First-principles data

[DD-PBE0 on HSE06 geometries] alpha-quartz SiO2, (Vac_O + H_i) complex, charge state 0, total spin 1/2, approximate point group C1 (remark: this charge is never the stable one): total spin population on the H atoms = 0.00 electrons, total spin population on the O atoms = 0.35 electrons, total spin population on the Si atoms = 0.65 electrons
[PBEsol on HSE06 geometries] m-HfO2, (N_O + H_i) complex, defect charge -1, S = 1/2, O position (3 × Hf, d_avg = 2.08 Å), ~C1 point symmetry (remark: this charge is never the stable one): total spin population on the H atoms = 0.01 electrons, total spin population on the Hf atoms = 0.63 electrons, total spin population on the N atoms = 0.01 electrons, total spin population on the O atoms = 0.35 electrons